| Formula | Symmetry | Functional | Enthalpy of formation [eV atom⁻¹] |
|---|---|---|---|
| Ta3Nb4W | Pmmm | DFT-PBEsol | -0.01 |